Relaxed structures from a DFT study of an adlayer of MeCp on Al-terminated D023-ZrAl3(110)

They can include metastable forms and reference structures, such as a clean host or a free molecule. Learned potentials proposed many of the starting structures, and made any amorphous part.

A slab (Al110C6H7Zr30), relaxed in rev-vdW-DF2 with the first 80 atoms held:
153
Lattice="16.5987 0 0 -7.5872 14.7631 0 0 0 27.5" pbc="T T F"
Al 8.299 0 6
Al 15.389 0.738 6
Al 5.881 1.476 6
Al 12.971 2.215 6
Al 3.462 2.953 6
Al 10.552 3.691 6
Al 1.044 4.429 6
Al 8.134 5.167 6
Al -1.375 5.905 6
Al 5.715 6.643 6
Al -3.794 7.382 6
Al 3.296 8.12 6
Al 10.386 8.858 6
Al 0.878 9.596 6
Al 7.968 10.334 6
Al -1.541 11.072 6
Al 5.549 11.81 6
Al -3.959 12.549 6
Al 3.131 13.287 6
Al -6.378 14.025 6
Al 3.546 0.37 7.417
Zr 10.692 1.2 7.417
Zr 1.07 1.753 7.417
Al 8.216 2.583 7.417
Al -1.292 3.323 7.417
Zr 5.854 4.153 7.417
Zr 12.831 4.705 7.417
Al 3.379 5.535 7.417
Al 10.47 6.275 7.417
Zr 1.017 7.105 7.417
Zr 7.994 7.658 7.417
Al -1.458 8.488 7.417
Al 5.633 9.228 7.417
Zr -3.82 10.058 7.417
Zr 3.157 10.611 7.417
Al 10.303 11.441 7.417
Al 0.796 12.181 7.417
Zr 7.942 13.011 7.417
Zr -1.68 13.563 7.417
Al 5.466 14.393 7.417
Al 8.299 0 8.834
Al 15.389 0.738 8.834
Al 5.881 1.476 8.834
Al 12.971 2.215 8.834
Al 3.462 2.953 8.834
Al 10.552 3.691 8.834
Al 1.044 4.429 8.834
Al 8.134 5.167 8.834
Al -1.375 5.905 8.834
Al 5.715 6.643 8.834
Al -3.794 7.382 8.834
Al 3.296 8.12 8.834
Al 10.386 8.858 8.834
Al 0.878 9.596 8.834
Al 7.968 10.334 8.834
Al -1.541 11.072 8.834
Al 5.549 11.81 8.834
Al -3.959 12.549 8.834
Al 3.131 13.287 8.834
Al -6.378 14.025 8.834
Zr 3.488 0.276 10.25
Al 10.634 1.106 10.25
Al 1.127 1.846 10.25
Zr 8.273 2.676 10.25
Zr -1.349 3.229 10.25
Al 5.797 4.059 10.25
Al 12.889 4.799 10.25
Zr 3.436 5.629 10.25
Zr 10.413 6.182 10.25
Al 0.96 7.012 10.25
Al 8.051 7.752 10.25
Zr -1.401 8.582 10.25
Zr 5.576 9.134 10.25
Al -3.877 9.964 10.25
Al 3.214 10.704 10.25
Zr 10.36 11.534 10.25
Zr 0.738 12.087 10.25
Al 7.885 12.917 10.25
Al -1.623 13.657 10.25
Zr 5.523 14.487 10.25
Al 5.877 1.475 11.578
Al 3.46 2.953 11.582
Al 1.044 4.429 11.581
Al -1.374 5.906 11.581
Al 12.803 7.381 11.576
Al 10.387 8.857 11.575
Al 7.968 10.335 11.582
Al 5.549 11.81 11.581
Al 3.132 13.285 11.582
Al 0.713 14.759 11.578
Al 15.377 0.746 11.719
Al 12.989 2.204 11.719
Al 10.544 3.695 11.706
Al 8.141 5.162 11.705
Al 5.697 6.655 11.719
Al 3.309 8.112 11.719
Al 0.859 9.608 11.723
Al -1.526 11.063 11.722
Al -3.974 12.558 11.722
Al -6.359 14.014 11.723
Zr 10.694 1.188 13.043
Zr 5.842 4.148 13.042
Zr 12.838 4.709 13.049
Zr 1.081 1.762 13.051
Zr 1.005 7.096 13.05
Zr 7.994 7.665 13.051
Zr -3.829 10.044 13.054
Zr 3.16 10.625 13.051
Zr 7.939 12.995 13.05
Zr -1.672 13.576 13.052
Al 3.504 0.297 13.412
Al -1.334 3.241 13.397
Al 3.417 5.614 13.393
Al 10.383 6.135 13.414
Al -1.413 8.563 13.411
Al 5.58 9.153 13.396
Al 10.349 11.515 13.411
Al 0.75 12.11 13.412
Al 5.518 14.464 13.393
Al 8.312 2.738 13.473
Al 8.301 0.027 14.218
Al 5.904 1.49 14.218
Al 3.473 2.959 14.228
Al 1.043 4.428 14.231
Al -1.383 5.896 14.228
Al 12.796 7.372 14.212
Al 10.382 8.845 14.211
Al 7.964 10.323 14.228
Al 5.548 11.81 14.231
Al 3.132 13.3 14.228
Al 15.388 0.738 14.547
Al 13.002 2.189 14.532
Al 5.678 6.661 14.531
Al 3.297 8.118 14.547
Al 0.865 9.605 14.555
Al -1.528 11.064 14.553
Al -3.972 12.556 14.553
Al -6.364 14.017 14.555
Al 10.633 3.648 14.695
Al 8.052 5.213 14.692
H 11.401 6.338 16.73
H 9.838 7.207 16.819
C 10.268 3.76 16.898
C 8.264 4.892 16.914
H 9.323 1.713 17.005
C 9.191 2.793 17.003
H 6.997 3.027 17.014
C 7.99 3.472 17.008
C 9.679 5.063 16.953
H 11.305 3.574 17.188
H 7.564 5.683 17.194
C 10.403 6.34 17.195
H 10.547 6.483 18.28

A slab (Al110C6H7Zr30), relaxed in rev-vdW-DF2 with the first 80 atoms held:
153
Lattice="16.5987 0 0 -7.5872 14.7631 0 0 0 27.5" pbc="T T F"
Al 8.299 0 6
Al 15.389 0.738 6
Al 5.881 1.476 6
Al 12.971 2.215 6
Al 3.462 2.953 6
Al 10.552 3.691 6
Al 1.044 4.429 6
Al 8.134 5.167 6
Al -1.375 5.905 6
Al 5.715 6.643 6
Al -3.794 7.382 6
Al 3.296 8.12 6
Al 10.386 8.858 6
Al 0.878 9.596 6
Al 7.968 10.334 6
Al -1.541 11.072 6
Al 5.549 11.81 6
Al -3.959 12.549 6
Al 3.131 13.287 6
Al -6.378 14.025 6
Al 3.546 0.37 7.417
Zr 10.692 1.2 7.417
Zr 1.07 1.753 7.417
Al 8.216 2.583 7.417
Al -1.292 3.323 7.417
Zr 5.854 4.153 7.417
Zr 12.831 4.705 7.417
Al 3.379 5.535 7.417
Al 10.47 6.275 7.417
Zr 1.017 7.105 7.417
Zr 7.994 7.658 7.417
Al -1.458 8.488 7.417
Al 5.633 9.228 7.417
Zr -3.82 10.058 7.417
Zr 3.157 10.611 7.417
Al 10.303 11.441 7.417
Al 0.796 12.181 7.417
Zr 7.942 13.011 7.417
Zr -1.68 13.563 7.417
Al 5.466 14.393 7.417
Al 8.299 0 8.834
Al 15.389 0.738 8.834
Al 5.881 1.476 8.834
Al 12.971 2.215 8.834
Al 3.462 2.953 8.834
Al 10.552 3.691 8.834
Al 1.044 4.429 8.834
Al 8.134 5.167 8.834
Al -1.375 5.905 8.834
Al 5.715 6.643 8.834
Al -3.794 7.382 8.834
Al 3.296 8.12 8.834
Al 10.386 8.858 8.834
Al 0.878 9.596 8.834
Al 7.968 10.334 8.834
Al -1.541 11.072 8.834
Al 5.549 11.81 8.834
Al -3.959 12.549 8.834
Al 3.131 13.287 8.834
Al -6.378 14.025 8.834
Zr 3.488 0.276 10.25
Al 10.634 1.106 10.25
Al 1.127 1.846 10.25
Zr 8.273 2.676 10.25
Zr -1.349 3.229 10.25
Al 5.797 4.059 10.25
Al 12.889 4.799 10.25
Zr 3.436 5.629 10.25
Zr 10.413 6.182 10.25
Al 0.96 7.012 10.25
Al 8.051 7.752 10.25
Zr -1.401 8.582 10.25
Zr 5.576 9.134 10.25
Al -3.877 9.964 10.25
Al 3.214 10.704 10.25
Zr 10.36 11.534 10.25
Zr 0.738 12.087 10.25
Al 7.885 12.917 10.25
Al -1.623 13.657 10.25
Zr 5.523 14.487 10.25
Al 8.3 0.004 11.581
Al 5.881 1.477 11.582
Al 3.463 2.952 11.582
Al 1.043 4.427 11.581
Al -1.376 5.908 11.587
Al -3.793 7.381 11.583
Al 10.385 8.856 11.58
Al 7.968 10.334 11.581
Al 5.551 11.811 11.579
Al 3.134 13.289 11.581
Al 15.371 0.75 11.722
Al 12.986 2.206 11.723
Al 10.537 3.7 11.723
Al 8.152 5.156 11.722
Al 5.702 6.651 11.72
Al 3.314 8.109 11.719
Al 0.867 9.603 11.706
Al -1.535 11.067 11.695
Al -3.979 12.561 11.72
Al -6.365 14.017 11.719
Zr 1.017 7.096 13.048
Zr -3.831 10.052 13.043
Zr 3.168 10.614 13.043
Zr 7.931 13.002 13.05
Zr -1.678 13.572 13.046
Zr 10.684 1.186 13.053
Zr 1.074 1.766 13.051
Zr 5.852 4.138 13.051
Zr 12.841 4.72 13.056
Zr 8.005 7.667 13.051
Al 3.494 0.293 13.4
Al 8.262 2.652 13.411
Al -1.335 3.252 13.412
Al 3.432 5.608 13.396
Al 10.427 6.203 13.412
Al -1.385 8.603 13.357
Al 5.592 9.147 13.397
Al 10.343 11.521 13.394
Al 0.712 12.035 13.447
Al 5.509 14.467 13.413
Al 5.88 1.463 14.229
Al 3.464 2.951 14.231
Al 1.048 4.439 14.228
Al -1.37 5.921 14.236
Al -3.782 7.392 14.23
Al 10.393 8.866 14.227
Al 7.967 10.335 14.231
Al 5.541 11.805 14.223
Al 3.113 13.276 14.223
Al 0.713 14.739 14.225
Al 5.713 6.644 14.548
Al 3.329 8.1 14.533
Al -3.989 12.559 14.536
Al -6.375 14.021 14.547
Al 15.377 0.746 14.554
Al 12.985 2.207 14.553
Al 10.539 3.699 14.553
Al 8.147 5.158 14.555
Al -1.614 11.1 14.626
Al 0.936 9.541 14.67
H 3.183 10.604 16.613
H -1.933 9.595 16.733
C 0.328 9.768 16.747
C -1.062 10.25 16.695
H 0.542 8.735 17.042
C -1.036 11.618 17.053
H -1.907 12.266 17.146
C 1.128 10.88 17.211
C 0.303 11.998 17.317
C 2.588 10.831 17.516
H 0.635 13.004 17.574
H 2.941 11.791 17.918
H 2.811 10.043 18.253

A slab (Al110C6H7Zr30), relaxed in rev-vdW-DF2 with the first 80 atoms held:
153
Lattice="16.5987 0 0 -7.5872 14.7631 0 0 0 27.5" pbc="T T F"
Al 8.299 0 6
Al 15.389 0.738 6
Al 5.881 1.476 6
Al 12.971 2.215 6
Al 3.462 2.953 6
Al 10.552 3.691 6
Al 1.044 4.429 6
Al 8.134 5.167 6
Al -1.375 5.905 6
Al 5.715 6.643 6
Al -3.794 7.382 6
Al 3.296 8.12 6
Al 10.386 8.858 6
Al 0.878 9.596 6
Al 7.968 10.334 6
Al -1.541 11.072 6
Al 5.549 11.81 6
Al -3.959 12.549 6
Al 3.131 13.287 6
Al -6.378 14.025 6
Al 3.546 0.37 7.417
Zr 10.692 1.2 7.417
Zr 1.07 1.753 7.417
Al 8.216 2.583 7.417
Al -1.292 3.323 7.417
Zr 5.854 4.153 7.417
Zr 12.831 4.705 7.417
Al 3.379 5.535 7.417
Al 10.47 6.275 7.417
Zr 1.017 7.105 7.417
Zr 7.994 7.658 7.417
Al -1.458 8.488 7.417
Al 5.633 9.228 7.417
Zr -3.82 10.058 7.417
Zr 3.157 10.611 7.417
Al 10.303 11.441 7.417
Al 0.796 12.181 7.417
Zr 7.942 13.011 7.417
Zr -1.68 13.563 7.417
Al 5.466 14.393 7.417
Al 8.299 0 8.834
Al 15.389 0.738 8.834
Al 5.881 1.476 8.834
Al 12.971 2.215 8.834
Al 3.462 2.953 8.834
Al 10.552 3.691 8.834
Al 1.044 4.429 8.834
Al 8.134 5.167 8.834
Al -1.375 5.905 8.834
Al 5.715 6.643 8.834
Al -3.794 7.382 8.834
Al 3.296 8.12 8.834
Al 10.386 8.858 8.834
Al 0.878 9.596 8.834
Al 7.968 10.334 8.834
Al -1.541 11.072 8.834
Al 5.549 11.81 8.834
Al -3.959 12.549 8.834
Al 3.131 13.287 8.834
Al -6.378 14.025 8.834
Zr 3.488 0.276 10.25
Al 10.634 1.106 10.25
Al 1.127 1.846 10.25
Zr 8.273 2.676 10.25
Zr -1.349 3.229 10.25
Al 5.797 4.059 10.25
Al 12.889 4.799 10.25
Zr 3.436 5.629 10.25
Zr 10.413 6.182 10.25
Al 0.96 7.012 10.25
Al 8.051 7.752 10.25
Zr -1.401 8.582 10.25
Zr 5.576 9.134 10.25
Al -3.877 9.964 10.25
Al 3.214 10.704 10.25
Zr 10.36 11.534 10.25
Zr 0.738 12.087 10.25
Al 7.885 12.917 10.25
Al -1.623 13.657 10.25
Zr 5.523 14.487 10.25
Al 8.3 0.003 11.581
Al 5.88 1.478 11.58
Al 3.462 2.953 11.581
Al 1.042 4.427 11.581
Al -1.376 5.906 11.584
Al -3.791 7.382 11.587
Al 10.386 8.856 11.581
Al 7.967 10.334 11.582
Al 5.55 11.811 11.582
Al 3.134 13.29 11.581
Al 15.371 0.749 11.722
Al 12.986 2.206 11.723
Al 10.537 3.701 11.723
Al 8.152 5.156 11.722
Al 5.703 6.651 11.719
Al 3.316 8.108 11.72
Al 0.87 9.599 11.695
Al -1.53 11.066 11.705
Al -3.977 12.559 11.719
Al -6.365 14.017 11.72
Zr 1.017 7.093 13.044
Zr -3.827 10.053 13.048
Zr 3.164 10.617 13.046
Zr -1.682 13.574 13.043
Zr 10.683 1.187 13.053
Zr 1.073 1.767 13.051
Zr 5.852 4.139 13.05
Zr 12.84 4.72 13.056
Zr 8.004 7.668 13.051
Zr 7.93 13.002 13.051
Al 3.493 0.296 13.397
Al 8.262 2.654 13.413
Al -1.336 3.251 13.412
Al 3.432 5.609 13.395
Al 10.427 6.204 13.412
Al -1.389 8.605 13.357
Al 5.588 9.147 13.4
Al 10.343 11.521 13.396
Al 0.705 12.04 13.445
Al 5.507 14.466 13.411
Al 5.879 1.467 14.223
Al 3.463 2.952 14.231
Al 1.048 4.438 14.227
Al -1.371 5.92 14.23
Al -3.782 7.393 14.236
Al 10.393 8.867 14.228
Al 7.966 10.335 14.231
Al 5.538 11.804 14.229
Al 3.109 13.276 14.225
Al 0.71 14.742 14.223
Al 5.71 6.645 14.547
Al 3.32 8.099 14.538
Al -3.992 12.568 14.533
Al -6.376 14.024 14.548
Al 15.375 0.746 14.555
Al 12.985 2.207 14.553
Al 10.539 3.7 14.553
Al 8.147 5.16 14.554
Al 0.936 9.545 14.626
Al -1.616 11.099 14.669
H -1.727 13.577 16.611
H -0.204 8.583 16.747
C -0.041 9.66 16.694
C -1.129 10.651 16.747
H -2.141 10.346 17.034
H 2.134 9.881 17.149
C 1.147 10.336 17.061
C -0.537 11.883 17.216
C 0.842 11.692 17.326
C -1.274 13.143 17.521
H 1.565 12.463 17.588
H -0.605 13.898 17.956
H -2.097 12.958 18.23

A slab (Al110C6H7Zr30), relaxed in rev-vdW-DF2 with the first 80 atoms held:
153
Lattice="16.5987 0 0 -7.5872 14.7631 0 0 0 27.5" pbc="T T F"
Al 8.299 0 6
Al 15.389 0.738 6
Al 5.881 1.476 6
Al 12.971 2.215 6
Al 3.462 2.953 6
Al 10.552 3.691 6
Al 1.044 4.429 6
Al 8.134 5.167 6
Al -1.375 5.905 6
Al 5.715 6.643 6
Al -3.794 7.382 6
Al 3.296 8.12 6
Al 10.386 8.858 6
Al 0.878 9.596 6
Al 7.968 10.334 6
Al -1.541 11.072 6
Al 5.549 11.81 6
Al -3.959 12.549 6
Al 3.131 13.287 6
Al -6.378 14.025 6
Al 3.546 0.37 7.417
Zr 10.692 1.2 7.417
Zr 1.07 1.753 7.417
Al 8.216 2.583 7.417
Al -1.292 3.323 7.417
Zr 5.854 4.153 7.417
Zr 12.831 4.705 7.417
Al 3.379 5.535 7.417
Al 10.47 6.275 7.417
Zr 1.017 7.105 7.417
Zr 7.994 7.658 7.417
Al -1.458 8.488 7.417
Al 5.633 9.228 7.417
Zr -3.82 10.058 7.417
Zr 3.157 10.611 7.417
Al 10.303 11.441 7.417
Al 0.796 12.181 7.417
Zr 7.942 13.011 7.417
Zr -1.68 13.563 7.417
Al 5.466 14.393 7.417
Al 8.299 0 8.834
Al 15.389 0.738 8.834
Al 5.881 1.476 8.834
Al 12.971 2.215 8.834
Al 3.462 2.953 8.834
Al 10.552 3.691 8.834
Al 1.044 4.429 8.834
Al 8.134 5.167 8.834
Al -1.375 5.905 8.834
Al 5.715 6.643 8.834
Al -3.794 7.382 8.834
Al 3.296 8.12 8.834
Al 10.386 8.858 8.834
Al 0.878 9.596 8.834
Al 7.968 10.334 8.834
Al -1.541 11.072 8.834
Al 5.549 11.81 8.834
Al -3.959 12.549 8.834
Al 3.131 13.287 8.834
Al -6.378 14.025 8.834
Zr 3.488 0.276 10.25
Al 10.634 1.106 10.25
Al 1.127 1.846 10.25
Zr 8.273 2.676 10.25
Zr -1.349 3.229 10.25
Al 5.797 4.059 10.25
Al 12.889 4.799 10.25
Zr 3.436 5.629 10.25
Zr 10.413 6.182 10.25
Al 0.96 7.012 10.25
Al 8.051 7.752 10.25
Zr -1.401 8.582 10.25
Zr 5.576 9.134 10.25
Al -3.877 9.964 10.25
Al 3.214 10.704 10.25
Zr 10.36 11.534 10.25
Zr 0.738 12.087 10.25
Al 7.885 12.917 10.25
Al -1.623 13.657 10.25
Zr 5.523 14.487 10.25
Al 8.301 -0.001 11.584
Al 5.882 1.478 11.581
Al 3.462 2.952 11.581
Al 1.044 4.427 11.579
Al -1.376 5.902 11.581
Al 12.802 7.379 11.581
Al 10.386 8.857 11.582
Al 7.968 10.334 11.582
Al 5.55 11.812 11.581
Al 3.128 13.287 11.587
Al 15.371 0.749 11.722
Al 12.986 2.205 11.723
Al 10.537 3.7 11.723
Al 8.152 5.156 11.722
Al 5.702 6.651 11.72
Al 3.314 8.109 11.718
Al 0.867 9.603 11.704
Al -1.533 11.069 11.696
Al -3.979 12.56 11.721
Al -6.365 14.017 11.719
Zr 1.019 7.094 13.043
Zr -3.827 10.052 13.046
Zr 3.165 10.615 13.048
Zr -1.68 13.575 13.044
Zr 10.683 1.185 13.056
Zr 1.073 1.766 13.05
Zr 5.851 4.138 13.051
Zr 12.84 4.719 13.053
Zr 8.006 7.667 13.051
Zr 7.932 13.001 13.051
Al 3.492 0.296 13.396
Al 8.261 2.654 13.412
Al -1.338 3.251 13.412
Al 3.432 5.609 13.397
Al 10.429 6.202 13.411
Al -1.368 8.627 13.442
Al 5.593 9.147 13.396
Al 10.348 11.522 13.399
Al 0.727 12.063 13.357
Al 5.509 14.465 13.412
Al 5.876 1.467 14.227
Al 3.461 2.952 14.231
Al 1.045 4.438 14.223
Al -1.373 5.925 14.223
Al -3.772 7.392 14.226
Al 10.398 8.865 14.228
Al 7.971 10.333 14.231
Al 5.543 11.802 14.228
Al 3.12 13.276 14.236
Al 0.709 14.748 14.231
Al 5.714 6.645 14.548
Al 3.33 8.101 14.532
Al -3.982 12.568 14.539
Al -6.373 14.023 14.547
Al 15.376 0.746 14.555
Al 12.984 2.205 14.553
Al 10.539 3.699 14.553
Al 8.148 5.159 14.555
Al -1.597 11.122 14.626
Al 0.954 9.569 14.665
H 1.032 7.049 16.591
C 0.463 10.032 16.745
C -0.661 10.985 16.69
H -0.531 12.066 16.769
H 1.467 10.372 17.02
C -1.822 10.266 17.07
C -0.081 8.785 17.22
H -2.825 10.683 17.154
C -1.467 8.926 17.336
C 0.703 7.551 17.52
H -2.161 8.13 17.606
H 0.1 6.832 18.091
H 1.611 7.784 18.098

A slab (Al110C6H7Zr30), relaxed in rev-vdW-DF2 with the first 80 atoms held:
153
Lattice="16.5987 0 0 -7.5872 14.7631 0 0 0 27.5" pbc="T T F"
Al 8.299 0 6
Al 15.389 0.738 6
Al 5.881 1.476 6
Al 12.971 2.215 6
Al 3.462 2.953 6
Al 10.552 3.691 6
Al 1.044 4.429 6
Al 8.134 5.167 6
Al -1.375 5.905 6
Al 5.715 6.643 6
Al -3.794 7.382 6
Al 3.296 8.12 6
Al 10.386 8.858 6
Al 0.878 9.596 6
Al 7.968 10.334 6
Al -1.541 11.072 6
Al 5.549 11.81 6
Al -3.959 12.549 6
Al 3.131 13.287 6
Al -6.378 14.025 6
Al 3.546 0.37 7.417
Zr 10.692 1.2 7.417
Zr 1.07 1.753 7.417
Al 8.216 2.583 7.417
Al -1.292 3.323 7.417
Zr 5.854 4.153 7.417
Zr 12.831 4.705 7.417
Al 3.379 5.535 7.417
Al 10.47 6.275 7.417
Zr 1.017 7.105 7.417
Zr 7.994 7.658 7.417
Al -1.458 8.488 7.417
Al 5.633 9.228 7.417
Zr -3.82 10.058 7.417
Zr 3.157 10.611 7.417
Al 10.303 11.441 7.417
Al 0.796 12.181 7.417
Zr 7.942 13.011 7.417
Zr -1.68 13.563 7.417
Al 5.466 14.393 7.417
Al 8.299 0 8.834
Al 15.389 0.738 8.834
Al 5.881 1.476 8.834
Al 12.971 2.215 8.834
Al 3.462 2.953 8.834
Al 10.552 3.691 8.834
Al 1.044 4.429 8.834
Al 8.134 5.167 8.834
Al -1.375 5.905 8.834
Al 5.715 6.643 8.834
Al -3.794 7.382 8.834
Al 3.296 8.12 8.834
Al 10.386 8.858 8.834
Al 0.878 9.596 8.834
Al 7.968 10.334 8.834
Al -1.541 11.072 8.834
Al 5.549 11.81 8.834
Al -3.959 12.549 8.834
Al 3.131 13.287 8.834
Al -6.378 14.025 8.834
Zr 3.488 0.276 10.25
Al 10.634 1.106 10.25
Al 1.127 1.846 10.25
Zr 8.273 2.676 10.25
Zr -1.349 3.229 10.25
Al 5.797 4.059 10.25
Al 12.889 4.799 10.25
Zr 3.436 5.629 10.25
Zr 10.413 6.182 10.25
Al 0.96 7.012 10.25
Al 8.051 7.752 10.25
Zr -1.401 8.582 10.25
Zr 5.576 9.134 10.25
Al -3.877 9.964 10.25
Al 3.214 10.704 10.25
Zr 10.36 11.534 10.25
Zr 0.738 12.087 10.25
Al 7.885 12.917 10.25
Al -1.623 13.657 10.25
Zr 5.523 14.487 10.25
Al 8.3 0.004 11.581
Al 5.88 1.478 11.579
Al 3.462 2.953 11.581
Al 1.042 4.427 11.58
Al -1.376 5.906 11.584
Al -3.791 7.382 11.587
Al 10.386 8.856 11.581
Al 7.967 10.334 11.582
Al 5.55 11.811 11.582
Al 3.134 13.29 11.581
Al 15.371 0.749 11.722
Al 12.986 2.206 11.723
Al 10.537 3.701 11.723
Al 8.152 5.157 11.722
Al 5.703 6.651 11.719
Al 3.316 8.108 11.72
Al 0.871 9.599 11.695
Al -1.53 11.066 11.705
Al -3.977 12.559 11.719
Al -6.365 14.017 11.72
Zr 5.852 4.139 13.05
Zr 1.017 7.093 13.044
Zr -3.827 10.053 13.048
Zr 3.164 10.617 13.046
Zr -1.682 13.575 13.043
Zr 10.683 1.187 13.053
Zr 1.073 1.767 13.051
Zr 12.84 4.72 13.056
Zr 8.004 7.668 13.051
Zr 7.93 13.002 13.051
Al 3.493 0.297 13.397
Al 8.262 2.655 13.413
Al -1.336 3.252 13.412
Al 3.432 5.608 13.394
Al 10.427 6.204 13.412
Al -1.389 8.606 13.358
Al 5.588 9.147 13.4
Al 10.343 11.522 13.396
Al 0.705 12.04 13.445
Al 5.507 14.466 13.411
Al 5.88 1.467 14.223
Al 3.463 2.953 14.231
Al 1.048 4.438 14.227
Al -1.371 5.92 14.23
Al -3.782 7.393 14.236
Al 10.393 8.867 14.228
Al 7.966 10.335 14.231
Al 5.538 11.804 14.229
Al 3.109 13.276 14.225
Al 0.71 14.743 14.223
Al 5.71 6.645 14.547
Al 3.32 8.099 14.537
Al -3.991 12.569 14.533
Al -6.376 14.024 14.548
Al 15.375 0.746 14.554
Al 12.985 2.207 14.553
Al 10.539 3.701 14.553
Al 8.147 5.16 14.554
Al 0.937 9.545 14.626
Al -1.616 11.1 14.67
H -1.72 13.579 16.617
H -0.235 8.581 16.74
C -0.059 9.656 16.695
C -1.132 10.662 16.748
H -2.147 10.372 17.04
H 2.12 9.846 17.147
C 1.14 10.315 17.056
C -0.521 11.887 17.212
C 0.854 11.677 17.319
C -1.241 13.157 17.519
H 1.59 12.438 17.577
H -0.553 13.915 17.919
H -2.041 12.989 18.258

A slab (Al110C12H14Zr30), relaxed in rev-vdW-DF2 with the first 80 atoms held:
166
Lattice="16.5987 0 0 -7.5872 14.7631 0 0 0 27.5" pbc="T T F"
Al 8.299 0 6
Al 15.389 0.738 6
Al 5.881 1.476 6
Al 12.971 2.215 6
Al 3.462 2.953 6
Al 10.552 3.691 6
Al 1.044 4.429 6
Al 8.134 5.167 6
Al -1.375 5.905 6
Al 5.715 6.643 6
Al -3.794 7.382 6
Al 3.296 8.12 6
Al 10.386 8.858 6
Al 0.878 9.596 6
Al 7.968 10.334 6
Al -1.541 11.072 6
Al 5.549 11.81 6
Al -3.959 12.549 6
Al 3.131 13.287 6
Al -6.378 14.025 6
Al 3.546 0.37 7.417
Zr 10.692 1.2 7.417
Zr 1.07 1.753 7.417
Al 8.216 2.583 7.417
Al -1.292 3.323 7.417
Zr 5.854 4.153 7.417
Zr 12.831 4.705 7.417
Al 3.379 5.535 7.417
Al 10.47 6.275 7.417
Zr 1.017 7.105 7.417
Zr 7.994 7.658 7.417
Al -1.458 8.488 7.417
Al 5.633 9.228 7.417
Zr -3.82 10.058 7.417
Zr 3.157 10.611 7.417
Al 10.303 11.441 7.417
Al 0.796 12.181 7.417
Zr 7.942 13.011 7.417
Zr -1.68 13.563 7.417
Al 5.466 14.393 7.417
Al 8.299 0 8.834
Al 15.389 0.738 8.834
Al 5.881 1.476 8.834
Al 12.971 2.215 8.834
Al 3.462 2.953 8.834
Al 10.552 3.691 8.834
Al 1.044 4.429 8.834
Al 8.134 5.167 8.834
Al -1.375 5.905 8.834
Al 5.715 6.643 8.834
Al -3.794 7.382 8.834
Al 3.296 8.12 8.834
Al 10.386 8.858 8.834
Al 0.878 9.596 8.834
Al 7.968 10.334 8.834
Al -1.541 11.072 8.834
Al 5.549 11.81 8.834
Al -3.959 12.549 8.834
Al 3.131 13.287 8.834
Al -6.378 14.025 8.834
Zr 3.488 0.276 10.25
Al 10.634 1.106 10.25
Al 1.127 1.846 10.25
Zr 8.273 2.676 10.25
Zr -1.349 3.229 10.25
Al 5.797 4.059 10.25
Al 12.889 4.799 10.25
Zr 3.436 5.629 10.25
Zr 10.413 6.182 10.25
Al 0.96 7.012 10.25
Al 8.051 7.752 10.25
Zr -1.401 8.582 10.25
Zr 5.576 9.134 10.25
Al -3.877 9.964 10.25
Al 3.214 10.704 10.25
Zr 10.36 11.534 10.25
Zr 0.738 12.087 10.25
Al 7.885 12.917 10.25
Al -1.623 13.657 10.25
Zr 5.523 14.487 10.25
Al 5.877 1.476 11.577
Al 3.46 2.953 11.581
Al 1.045 4.427 11.581
Al -1.374 5.902 11.577
Al 12.797 7.38 11.573
Al 10.385 8.858 11.574
Al 7.967 10.335 11.581
Al 5.55 11.81 11.581
Al 3.131 13.285 11.574
Al 0.714 14.755 11.573
Al 15.375 0.748 11.722
Al 12.989 2.205 11.721
Al 10.545 3.695 11.708
Al 8.143 5.161 11.706
Al 5.701 6.653 11.717
Al 3.311 8.112 11.717
Al 0.868 9.601 11.705
Al -1.534 11.068 11.708
Al -3.977 12.561 11.721
Al -6.363 14.016 11.722
Zr 10.692 1.185 13.046
Zr 5.846 4.144 13.04
Zr 1.013 7.092 13.04
Zr -3.833 10.052 13.047
Zr 7.933 12.996 13.049
Zr -1.677 13.575 13.05
Zr 1.078 1.765 13.051
Zr 12.841 4.713 13.051
Zr 7.999 7.663 13.051
Zr 3.159 10.617 13.052
Al 3.498 0.299 13.402
Al -1.332 3.248 13.401
Al 3.422 5.607 13.379
Al 10.391 6.143 13.414
Al 5.586 9.151 13.383
Al 10.34 11.516 13.395
Al 0.715 12.051 13.411
Al 5.517 14.461 13.395
Al 8.309 2.734 13.475
Al -1.367 8.64 13.474
Al 8.295 0.018 14.203
Al 5.898 1.481 14.214
Al 3.472 2.959 14.228
Al 1.045 4.44 14.228
Al -1.379 5.922 14.214
Al -3.777 7.386 14.202
Al 10.394 8.853 14.208
Al 7.965 10.322 14.229
Al 5.54 11.802 14.229
Al 3.123 13.292 14.208
Al 15.384 0.74 14.549
Al 13.005 2.186 14.532
Al 5.687 6.656 14.524
Al 3.32 8.101 14.524
Al -4 12.566 14.532
Al -6.374 14.021 14.549
Al 10.633 3.652 14.691
Al 8.054 5.212 14.687
Al 0.951 9.541 14.684
Al -1.606 11.13 14.691
H 0.667 12.94 16.644
H 11.338 6.399 16.69
H 9.758 7.225 16.845
C 10.277 3.785 16.889
C 8.248 4.872 16.92
C 0.539 9.507 16.929
C -1.293 10.9 16.878
C 0.139 10.873 16.946
H 2.061 11.847 16.886
H 9.377 1.718 16.994
C 9.222 2.795 16.999
H 7.023 2.981 17.015
C 8.007 3.447 17.011
C 9.659 5.075 16.95
H -0.669 7.606 17.024
C -0.655 8.694 17.015
H -2.798 9.221 16.992
C -1.753 9.528 16.997
H 11.318 3.622 17.18
H 7.53 5.648 17.193
C 10.356 6.368 17.189
H 1.545 9.175 17.194
H -1.872 11.779 17.173
C 1.022 12.048 17.185
H 10.536 6.498 18.271
H 1.023 12.298 18.26
